MoWCdO6 (P-42_1m) | rev-vdW-DF2 | crystallographic density Dx: 7.242 g/cm³ | average nearest-neighbour interatomic distance: 1.952 angstrom | lattice constant a: 4.816 angstrom | lattice constant c: 9.652 angstrom | mean W-site bond distance (CN = 4): 1.898 angstrom